V_Si near the interface of SiO$_{2}$ on strain-relaxed Si$_{0.5}$Ge$_{0.5}$(001), z = 8.9 Å into Si$_{0.5}$Ge$_{0.5}$, with z = 0 at interface 2, site surrounded by 2 Ge and 2 Si nearest neighbours | TASK (remark: one site in one model; not converged with the cell's size; the same calculation in HSE06 missed its lab check) | trap energy E$_{T}$ − E$_{V}$ for the 0/-1 transition, with respect to the Si$_{0.5}$Ge$_{0.5}$ valence band: 0.19 eV | trap energy E$_{T}$ − E$_{V}$ for the -1/-2 transition, with respect to the Si$_{0.5}$Ge$_{0.5}$ valence band: 0.34 eV